Simulation summary

CHGNet 0.3.0 (machine-learned potential) run on CrFe3O6 (R3) (remark: without LO-TO splitting) finished: maximum zone-center phonon frequency (no LO-TO splitting) = 560 cm^-1
SevenNet-l3i5 (machine-learned potential) run on Zr₃Ti₃In₂C₂ (No. 115) finished: lowest zone-center optical phonon frequency (negative if imaginary) = 89.62 cm^-1
DFT (PBEsol) run on Ga₂Al₂AsSb₃ (No. 160), (0001)-plane biaxial strain: -0.5% finished: atomic volume = 27.3 Å3/atom
PW91 run on HfZrC₂O₈ (No. 119), at 1.5 GPa finished: me* = 1.73 m_e
DFT (PBEsol) run on Ga₂AlAs₃ (No. 44) finished: me* = 0.05 m_e
optB88-vdW run on CrTiCN (No. 160), (0001)-plane biaxial strain: -2% finished: calculated bandgap = 0.00 eV
PBE+D3 run on InAlPSb (No. 25), +0.75% axial strain in the [100] direction finished: calculated direct gap Eg,dir = 0.366 eV
EAM (force field) run on WCoCuAl (No. 25) (remark: doubtful: it relaxed to a cell whose proportions differ from the given one's by over 8%) finished: atomic volume = 13.9 Å3/atom
DFT (PBE) run on Al3As2Sb (Imm2), +1.12% shear strain between [100] and [001] finished: me* = 0.34 m_e
DFT (PBEsol) run on YMnAl (No. 129) finished: elastic constant C13 = 57.28 GPa, elastic constant C33 = 110.8 GPa, elastic constant C44 = 18.06 GPa, largest on-site spin moment = 2.341 μ_B, Voigt-Reuss-Hill Poisson ratio ν_VRH = 0.321, longitudinal acoustic velocity (polycrystalline average) = 5.053 km s⁻¹
DFT (PBE) run on TaNbN2 (Cm) finished: a = 13.68 angstrom, b lattice parameter = 3.101 angstrom, c = 6.275 angstrom, crystallographic density Dx = 11.55 g/cm3, average distance from each atom to its closest neighbor = 2.171 angstrom, interaxial angle β in the conventional cell = 101.9 deg
DFT (PBEsol) run on BaSrHf₂O₆ (No. 123), (110)-plane biaxial strain: +3%, cell clamped out of plane finished: strain energy = 29.37 meV/atom, mean in-plane stress σ∥ (positive = tensile) = 10.71 GPa